DFT results

crystal	space group	case	measured	method	remark	result
zinc-blende InP	F-43m	(110) surface, 10.5 Å film	surface energy = 0.86 J/m² (single crystal, (110) face, indentation bend fracture)	GGA-PBEsol	doubtful: it includes the strain energy of another functional's geometry	surface energy per unit area 0.69 J m⁻²
In2GaAl2Sb5	Cm	-	-	GGA-PBEsol	doubtful: it includes the strain energy of another functional's geometry	E_form -0.09 eV per atom
Cd2ZnTe3	P3m1	(11-20)-oriented surface, 9.0 Å slab	-	PW91	doubtful: it includes the strain energy of another functional's geometry	surface energy per unit area 0.25 J m⁻²
MoN	P6_3/mmc	Sn dopant on a Mo site (site 2 of 2), on 1 of 16 sublattice sites	-	MACE-MPA-0 (machine-learned potential)	-	substitution energy 3.60 eV